Calculated properties

Task: estimate the r²SCAN result for CeRh3B2 (space group P6/mmm).
Answer: resistivity times mean free path along worst axis 28.5 ×10⁻¹⁶ Ω m² and spin polarisation of current -11 %

Task: estimate the r²SCAN result for Zr₂Zn₃ (space group Fdd2).
Answer: resistivity times mean free path along worst axis 33.6 ×10⁻¹⁶ Ω m²

Q: What does r²SCAN give for ZrAg₂Zn₉ (space group R3̄m)?
A: The resistivity times mean free path along worst axis is 32.1 ×10⁻¹⁶ Ω m².

Q: What does r²SCAN give for MgRuGa (space group Pmmm)?
A: The resistivity times mean free path along worst axis is 23.2 ×10⁻¹⁶ Ω m².

Task: estimate the r²SCAN result for BaYAuSi₃ (space group Fmmm).
Answer: resistivity times mean free path along worst axis 32.9 ×10⁻¹⁶ Ω m²

Task: estimate the r²SCAN result for ScMgAg (space group P6̄2m).
Answer: resistivity times mean free path along worst axis 19.7 ×10⁻¹⁶ Ω m²

Q: What does r²SCAN give for HfMn₃P₂ (space group C2/m)?
A: The resistivity times mean free path along worst axis is 34.6 ×10⁻¹⁶ Ω m² and the spin polarisation of current is -7 %.

Q: What does r²SCAN give for Hf₃Ti₄As₄ (space group Immm)?
A: The resistivity times mean free path along worst axis is 25.5 ×10⁻¹⁶ Ω m².

Task: estimate the r²SCAN result for Sc₃NSe (space group Cmcm).
Answer: resistivity times mean free path along worst axis 21.2 ×10⁻¹⁶ Ω m²

Q: What does r²SCAN give for NiCu₅Zn₂ (space group Pbam)?
A: The resistivity times mean free path along worst axis is 11.3 ×10⁻¹⁶ Ω m².

Q: What does r²SCAN give for Sc₆Mg₅In (space group Cmmm)?
A: The resistivity times mean free path along worst axis is 25.0 ×10⁻¹⁶ Ω m².

Q: What does r²SCAN give for YScSb (space group P4/nmm)?
A: The resistivity times mean free path along worst axis is 57.8 ×10⁻¹⁶ Ω m² and the spin polarisation of current is 3 %.

Task: estimate the r2SCAN+U result for ordered Sr₀.₅Ca₃.₅Mn₃TiO₁₁ (space group P1).
Answer: resistivity times mean free path along worst axis 141 ×10⁻¹⁶ Ω m² and spin polarisation of current 100 %

Q: What does r²SCAN give for TaWAl₆ (space group P4/mmm)?
A: The resistivity times mean free path along worst axis is 23.2 ×10⁻¹⁶ Ω m².

Task: estimate the r²SCAN result for Zr₅Al₂Sn (space group I4/mcm).
Answer: resistivity times mean free path along worst axis 25.8 ×10⁻¹⁶ Ω m² and spin polarisation of current 5 %

Task: estimate the r²SCAN result for ordered ScPd₂Ga₀.₅Al₀.₅ (space group P3̄m1).
Answer: resistivity times mean free path along worst axis 17.1 ×10⁻¹⁶ Ω m²

Q: What does r²SCAN give for NiIr4ZnGa2 (space group P4/mmm)?
A: The resistivity times mean free path along worst axis is 16.7 ×10⁻¹⁶ Ω m² and the spin polarisation of current is 49 %.

Task: estimate the r²SCAN result for Zr2NiCu (space group Pm).
Answer: resistivity times mean free path along worst axis 20.8 ×10⁻¹⁶ Ω m² and spin polarisation of current -9 %

Q: What does r²SCAN give for ScNi3Ga2 (space group P6/mmm)?
A: The resistivity times mean free path along worst axis is 18.4 ×10⁻¹⁶ Ω m².

Task: estimate the r²SCAN result for Mg3Zr2In3 (space group Pmmm).
Answer: resistivity times mean free path along worst axis 24.1 ×10⁻¹⁶ Ω m²

Q: What does r2SCAN+rVV10 give for Mg3InBi (space group P-1)?
A: The resistivity times mean free path along worst axis is 21.9 ×10⁻¹⁶ Ω m².

Q: What does r²SCAN give for La3Pd4Cu4 (space group Immm)?
A: The resistivity times mean free path along worst axis is 32.8 ×10⁻¹⁶ Ω m².

Q: What does r2SCAN+rVV10 give for La3CTe (space group Pnma)?
A: The resistivity times mean free path along worst axis is 106 ×10⁻¹⁶ Ω m² and the spin polarisation of current is 93 %.

Q: What does r²SCAN give for Y4Pt3Zn (space group Pmm2)?
A: The resistivity times mean free path along worst axis is 44.6 ×10⁻¹⁶ Ω m².